Q: What does optB86b-vdW on r²SCAN geometries give for vacancy-assisted zirconium migration in Hf [P63/mmc, #194] (substitutional on the Hf site, paired with V_Hf) (remark: the same calculation in r2SCAN missed its lab check on differences between solutes)?
A: The activation energy of diffusion with equilibrium vacancies is 3.22 eV and the activation energy of diffusion at a fixed vacancy concentration is 0.90 eV.